the reaction AlCl3F* → AlCl2F* + Cl* on Al-terminated D023-ZrAl3(110) / r²SCAN+rVV10//rev-vdW-DF2 (remark: this method puts whole depositions too far uphill) / reaction energy for separately adsorbed reactants and products: -0.47 eV
reaction Al(CH3CH(CH2)CH3)Cl2* → Al(CH3CH(CH2)CH3)Cl* + Cl* on Al/Cu-terminated η2-CuAl(001) (axes b < c < a) / optB88-vdW//rev-vdW-DF2 (remark: this method puts whole depositions too far uphill) / reaction energy for separately adsorbed reactants and products: 0.21 eV
(101)-oriented alpha-cristobalite SiO2 with a silanol number of 4.9 OH/nm2 (all single silanols), reaction O-H* + O-Sn(NMe2)3* → (O)2Sn(NMe2)2* + HNMe2 (later ligand exchange; following O-H* + Sn(NMe2)4 → O-Sn(NMe2)3* + HNMe2; the grafted Sn is bonded to one O of the surface), 1.63 nm² supercell / r²SCAN+rVV10 (remark: not checked against measurements) / E(separated products) − E(initial state): 0.04 eV / ΔE (reaction, separated products, best site found): -0.09 eV / energy change to the adsorbed products, before desorption: -0.27 eV / volatile by-product desorption energy: 0.32 eV
hydroxylated m-HfO2(-111), OH_t = 2.3 nm⁻² and OH_br = 2.3 nm⁻² (t = terminal, br = bridging), reaction O-H* + VCl4 → O-VCl3* + HCl (first ligand exchange), 1.31 nm² surface cell / RPBE//r²SCAN+rVV10 (remark: not checked against measurements; other bonds change too) / net reaction energy including product desorption, from separated reactants to separated products: 0.17 eV / pre-desorption reaction energy, from separated reactants to adsorbed products: 0.23 eV / energy of desorption of the gaseous product: -0.06 eV
amorphous Ta2O5, reaction Ta-O + HCl → Ta-Cl + H-O of one molecule with one Ta-O bond, at one 1.93 Å bond picked as typical, with the attacked Ta bonded to 5 O, and the leaving O to 2 Ta at an angle of 135° to the bond / rev-vdW-DF2 on r²SCAN+rVV10 geometries (remark: the same calculation in r2SCAN+rVV10 missed its lab check on reaction energies; a learned potential made the glass; other bonds change too; the search is unsure in glasses with a metal; the molecule falls apart with no barrier; the attacked bond doesn't fully break) / net reaction energy E_rxn (reference: molecule in vacuum and empty glass matrix, negative values favorable): 1.49 eV
otherwise adsorbate-free Ge(111)-2×2 with adatoms, reaction CH3* + H* → CH4(g) (recombinative desorption) at an adatom and the nearest rest atom (Ge-CH3 and Ge-H), 1.66 nm² surface cell / RPBE//r²SCAN+rVV10 (remark: not checked against measurements) / net reaction energy to the desorbed, separated products: -0.25 eV / ΔEr to the adsorbed product state, prior to desorption: -0.19 eV / energy of desorption of the gaseous product: -0.07 eV
bare β-Ga2O3(010), etch step (*F)(*O)2(*OH)GaF2 → the surface without it + GaF3(g) (GaF3 leaving; once the site has reacted with 3 HF), 1.37 nm² cell / r²SCAN+rVV10 (remark: not checked against measurements; other bonds change too; the surface is metastable, as it has a lower form) / rxn energy (to sep. products): 4.09 eV / desorption energy E_des of the volatile product: 3.26 eV
splitting of surface-bound C2H6 into surface-bound C2H5 and one hydrogen adatom on the silicon/titanium-terminated (131) face of C54 TiSi2 (a-axis shortest, c-axis longest) / RPBE//rev-vdW-DF2 (remark: not checked against measurements) / reaction energy for separately adsorbed reactants and products: 0.53 eV